{"compound": "monoclinic Ca₄GeN₄", "space_group": "P2₁/c, monoclinic", "system": "(001) face", "method": "r²SCAN", "γ_surf [J m⁻²]": 0.99}
{"compound": "cubic FeCo₄Al₃", "space_group": "Im3̄m, cubic", "system": "(211) face", "method": "r²SCAN", "γ_surf [J m⁻²]": 2.71}
{"compound": "Nb4GaC2", "space_group": "Cmcm", "system": "(130) surface", "method": "PBEsol", "γ_surf [J m⁻²]": 2.26}
{"compound": "monoclinic Fe₃ZnSb₈", "space_group": "P2/m, monoclinic", "system": "(101̄) face", "method": "r²SCAN", "γ_surf [J m⁻²]": 0.71}